{"compound": "LaBiO2Se", "space_group": "I4mm", "method": "RPA@r2SCAN", "heat of formation [eV per atom]": -2.18}
{"compound": "ZrTiNbN3", "space_group": "Imm2, no. 44", "method": "AM05", "remark": "doubtful: it includes the strain energy of another functional's geometry", "heat of formation [eV per atom]": -1.81}
{"compound": "Sn2MoSiO6", "space_group": "R3", "method": "LDA", "remark": "doubtful: it includes the strain energy of another functional's geometry", "heat of formation [eV per atom]": -2.07}
{"compound": "LaCu2Al", "space_group": "R-3m, no. 166", "method": "PET-MAD-S 1.6 (machine-learned potential)", "heat of formation [eV per atom]": -0.37}
{"compound": "Y2La2ON3", "space_group": "Pm", "method": "SevenNet-l3i5 (machine-learned potential)", "heat of formation [eV per atom]": -1.92}
{"compound": "Ta2VC3", "space_group": "P-3m1, no. 164", "method": "WC", "heat of formation [eV per atom]": -0.58}
{"compound": "YZrFeAl3", "space_group": "R3m", "method": "HSE06", "remark": "doubtful", "heat of formation [eV per atom]": -0.44}
{"compound": "SrCaCu2", "space_group": "Amm2", "method": "vdW-DF-cx", "remark": "doubtful: it includes the strain energy of another functional's geometry", "heat of formation [eV per atom]": -0.08}
{"compound": "TlCd2BO3BrCl", "space_group": "R3, no. 146", "method": "r2SCAN", "heat of formation [eV per atom]": -1.59}
{"compound": "CsNa2Bi", "space_group": "Fm-3m", "method": "RPA@r2SCAN", "heat of formation [eV per atom]": -0.48}
{"compound": "Cs2PtF4Cl2", "space_group": "I4/mmm, no. 139", "method": "PET-MAD-S 1.6+D3(BJ) (machine-learned potential)", "heat of formation [eV per atom]": -2.14}
{"compound": "MgTa2O6", "space_group": "Imm2, no. 44", "method": "WC", "heat of formation [eV per atom]": -2.95}
{"compound": "CaRuO3", "space_group": "Cmcm, no. 63", "method": "r2SCAN", "heat of formation [eV per atom]": -2.05}
{"compound": "CsBa2TlI6", "space_group": "R3", "method": "PBEsol+D3", "remark": "doubtful: it includes the strain energy of another functional's geometry", "heat of formation [eV per atom]": -1.91}
{"compound": "Sc4InB2S", "space_group": "P-6m2, no. 187", "method": "HSE06", "remark": "doubtful: it includes the strain energy of another functional's geometry", "heat of formation [eV per atom]": -0.71}
{"compound": "BaSrBeAs2", "space_group": "Cmc21, no. 36", "method": "r2SCAN", "heat of formation [eV per atom]": -1.08}